Computed values

## Pb2CGe (space group P-6m2)
DFT-LDA results
lowest optical phonon at the zone centre (negative if imaginary): -151.0 cm⁻¹

## Pb2NbTiO6 (space group No. 123)
DFT (r2SCAN) results
density of states within about 0.2 eV of the Fermi level: 0.238 states/eV per atom
spin polarisation near the Fermi level: 24.70 %
largest spin moment on one atom: 0.402 μB